DFT results

+2 charged peroxide defect (self-trapped holes) in amorphous InGaZnO₄ with a low density of 5.24 g cm⁻³, on atoms within a few Å of an O site at the top of the valence band, originally bonded to In at 2.06 Å, In at 2.08 Å, In at 2.09 Å / DD-PBE0 (remark: a learned potential made the glass; not checked against measurements, and a related check on crystals missed; one site in one model; includes a lasting rearrangement of the glass) / (2+/0) CTL below the CBM 2.17 eV / (2+/0) CTL above the VBM 1.44 eV